Q: What does r²SCAN give for a Ga atom (neighbours O at 1.80, 1.86 and 1.97 Å; H at 1.56 Å; nearest metal Zn at 2.78 Å; 1.56 Å from the defect) at interstitial H (charge -1; as H on metal; nearest metals Ga at 1.6 Å, Zn at 2.4 Å, Ga at 3.3 Å, Zn at 3.4 Å and Zn at 3.5 Å) in low-density a-InGaZnO$_{4}$ (ρ = 4.75 g/cm³) (remark: not checked against measurements; a learned potential made the glass; usually not the lowest form at this charge; without the cell's charged background, about 0.2 eV higher per unit of positive charge; with the core hole its sign may differ)?
A: The initial-state Ga 1s binding-energy shift (relative to its element's mean in the defect-free film) is -0.30 eV and the initial-state Ga 1s binding-energy shift (relative to the same atom without the defect) is -0.44 eV.